{"formula": "Co3Ru2", "sg": "P4/mmm", "xc": "BEEF-vdW", "calculated E_gap [eV]": 0.00}
{"formula": "cadmium(II) selenide (CdSe)", "sg": "R3̄m", "xc": "r2SCAN+D3(BJ)", "harmonic mean of the directional hole effective masses [m0]": 0.293, "G_VRH [GPa]": 12.10, "Hill Young's modulus EH [GPa]": 31.87, "elastic modulus C11 [GPa]": 73.80, "elastic modulus C12 [GPa]": 38.21, "observed": "CdSe (P63mc): hole mass 0.6 m_e, shear modulus 15.3 GPa, Young's modulus 50 GPa"}